{"compound": "HfSiO4 in non-crystalline form", "system": "reaction Hf-O + CH3OH → Hf-OCH3 + H-O of one molecule with one Hf-O bond, one typical site with d(Hf–O) = 2.02 Å, CN(attacked Hf) = 6 O, CN(leaving O) = 3 Hf, ∠Hf–O–Hf = 113° and 147° to this bond, evaluated in the reactant complex", "method": "r²SCAN+rVV10", "remark": "a learned potential made the glass; other bonds change too", "Hf···O separation of the attacked centre and the leaving atom [Å]": 2.03, "Hf–O_mol distance at the attacked Hf [Å]": 3.68, "d(O_molecule–H_transferred) [Å]": 1.01, "O···H distance (leaving atom to transferred atom) [Å]": 3.34}
{"compound": "La2Hf2O7 in non-crystalline form", "system": "reaction Hf-O + H2 → Hf-H + H-O of one molecule with one Hf-O bond, at one 1.98 Å bond picked for a low transition state, with the attacked Hf bonded to 6 O, and the leaving O to 1 Hf and 2 La at angles of 106° and 128° to the bond, with the molecule beside it, before it reacts", "method": "r²SCAN+rVV10", "remark": "a learned potential made the glass", "Hf···O separation of the attacked centre and the leaving atom [Å]": 1.97, "distance from the molecule-derived attacking H to the attacked Hf site [Å]": 3.91, "internuclear distance r between the attacking and transferred H atoms of the molecule [Å]": 0.76, "O···H distance (leaving atom to transferred atom) [Å]": 2.53}